Simulation summary

Compound & Space group & Case & lab value & Method & Remark & Result \\
\hline
rhombohedral magnesium mercury zinc sulfide (Mg$_2$Hg$_2$ZnS$_5$) & No. 160 & - & - & GGA-PBEsol & doubtful & average high-frequency dielectric constant 6.679; directionally averaged lattice thermal conductivity κ$_L$ at room temperature 2.585 W/m-K; κ$_{ph}$(300 K) perpendicular to the c axis 3.377 W/m-K; lattice contribution to the c-axis thermal conductivity at room temperature 1.002 W/m-K; direction-averaged lattice contribution to the thermal conductivity at room temperature with every element isotopically pure 2.635 W/m-K; polarization-averaged long-wavelength refractive index 2.584 \\
monoclinic silver aluminum gallium oxide (Ag$_3$AlGa$_2$O$_6$) & No. 12 & - & - & r2SCAN+D3(BJ) & - & average high-frequency dielectric constant 5.486; polarization-averaged long-wavelength refractive index 2.342 \\
rock salt lead telluride & - & +3.6% axial strain in the [111] direction & unstrained PbTe (Fm-3m): refractive index 5.64 (infrared); unstrained PbTe (cubic, Fm-3m): electronic permittivity 33 & SG4 & doubtful & average high-frequency dielectric constant 30.07; polarization-averaged long-wavelength refractive index 5.484 \\
tetragonal CaCs$_2$H$_2$F$_2$ & No. 139 & - & - & LDA & - & average high-frequency dielectric constant 2.901; polarization-averaged long-wavelength refractive index 1.703; birefringence (n$_e$ − n$_o$) -0.011 \\
tetragonal magnesium zinc cadmium telluride (Mg$_2$ZnCdTe$_4$) & No. 82 & - & - & r2SCAN+D3(BJ) & - & average high-frequency dielectric constant 6.121; polarization-averaged long-wavelength refractive index 2.474; birefringence (n$_e$ − n$_o$) 0.012 \\
NaIn2I3 & Immm & - & - & GGA-PBEsol & - & average high-frequency dielectric constant 6.526; polarization-averaged long-wavelength refractive index 2.555 \\
orthorhombic francium copper silver sulfide (Fr$_2$CuAgS$_4$) & No. 38 & - & - & GGA-PBEsol & doubtful & average high-frequency dielectric constant 5.735; polarization-averaged long-wavelength refractive index 2.395 \\
cubic MgS (magnesium sulfide) & No. 216 & - & MgS (B1, Fm-3m): refractive index 2.271 (at 589 nm); MgS (rock-salt, Fm-3m): electronic permittivity 5.11 & PBEsol+D4 & - & average high-frequency dielectric constant 4.149; polarization-averaged long-wavelength refractive index 2.037; birefringence (n$_e$ − n$_o$) 0.000 \\
rhombohedral Mg$_4$S$_3$Te & No. 160 & - & - & GGA-PBEsol & doubtful & average high-frequency dielectric constant 4.666; polarization-averaged long-wavelength refractive index 2.160 \\
tetragonal SnC (tin carbide) & No. 136 & +0.5% axial strain in the [001] direction & - & GGA-PBEsol & doubtful & average high-frequency dielectric constant 9.581; polarization-averaged long-wavelength refractive index 3.095 \\
rhombohedral Zn$_4$CdS$_3$Se$_2$ & No. 160 & - & - & GGA-PBEsol & doubtful & average high-frequency dielectric constant 6.673; polarization-averaged long-wavelength refractive index 2.583 \\
monoclinic aluminum gallium selenide (Al$_3$GaSe$_6$) & No. 8 & - & - & GGA-PBEsol & - & average high-frequency dielectric constant 5.559; polarization-averaged long-wavelength refractive index 2.358 \\